First-principles data

| crystal | space group | system | theory | remark | substitution energy [eV] |
|---|---|---|---|---|---|
| Nb5S4 | I4/m | S-site Cl, 1 out of 12 | r2SCAN meta-GGA | - | 1.4 |
| triclinic CaGe2O5 | - | Ca-site Pt, 1 out of 4 | rSCAN | doubtful: it includes the strain energy of another functional's geometry | 8.6 |